[r2SCAN] Pd4YLa2Ge3 in P-4m2: Pd 4d electron count per atom (filled states) = 9.2, normalized first moment of the occupied Pd 4d projected density of states about EF = -3.52 eV, Ge 4s electron count per atom (filled states) = 1.4, normalized first moment of the occupied Ge 4s projected density of states about EF = -8.82 eV, Ge 4p electron count per atom (filled states) = 2.9, normalized first moment of the occupied Ge 4p projected density of states about EF = -2.83 eV